| crystal | symmetry | system | functional | remark | result |
|---|---|---|---|---|---|
| RbCdSbF6 | P312 | - | r2SCAN | doubtful: two programs disagree under PBEsol | lattice parameter c 5.731 angstrom |
| CaPdAuZn | R3m | on the lattice of CaPdCuZn | r2SCAN | - | computed energy band gap 0.00 eV |
| Zn6Te5S | Cm, No. 8 | under biaxial strain of +2% in the (001) plane | HSE06+D3(BJ) | - | computed minimum direct band gap 1.173 eV; E_strain 6.867 meV/atom; avg. in-plane stress (+ = tension) 2.111 GPa |
| MgIn2Te4 (magnesium indium telluride) | I-42m, No. 121 | - | HSE06 | - | computed energy band gap 1.51 eV |
| ordered Mg0.125Cd0.875S0.125Se0.875 | P3m1, No. 156 | under biaxial strain of -0.5% in the (0001) plane | PET-OMAD-S+D3(BJ) (machine-learned potential) | - | cell volume per atom 26.5 Å^3/atom |
| AuSbSn | F-43m, No. 216 | - | N12 | - | minimum optical phonon frequency ω_min at the Γ point (imaginary modes negative) 90.33 1/cm |
| ZrMoHfCN2 | Cmcm, No. 63 | - | LDA | doubtful: it includes the strain energy of another functional's geometry | ΔHf -1.41 eV atom⁻¹ |
| calcium magnesium telluride (Ca3MgTe4) | Pm-3m, No. 221 | - | vdW-DF3-opt2 | - | ΔHf -1.47 eV atom⁻¹ |
| ordered Ba0.5Ca0.5 | P6_3/mmc, No. 194 | cell parameters taken from BaSr | r2SCAN | - | intrinsic resistivity at 300 K 66.7 μΩ cm |
| In2AlAg3Pd3Pt3 | Cmm2, No. 35 | - | HSE06 | - | cell volume per atom 16.4 Å^3/atom |
| B2 nickel monoaluminide | - | ε_[110] = -1%, uniaxial | LDA | - | minimum optical phonon frequency ω_min at the Γ point (imaginary modes negative) 304.4 1/cm |
| silver lithium indium selenide (AgLiIn2Se4) | I-4, No. 82 | - | PBEsol | - | harmonic average of the effective mass of holes over crystal directions 0.377 mₑ; Hill shear modulus 13.64 GPa; Young's modulus (Voigt–Reuss–Hill average) 36.85 GPa; elastic modulus C11 51.20 GPa; elastic modulus C12 35.12 GPa |